Calculated properties

According to HSE06+D3(BJ), In3Te4 (R-3m) (-1% biaxial strain in the (0001) plane) has a calculated energy gap of 0.00 eV.

According to r2SCAN+D3(BJ), alpha-Bi2SeO5 (under uniaxial strain of +0.8% in the [001] direction) (remark: without LO-TO splitting) has a top zone-centre optical mode of 818 1/cm.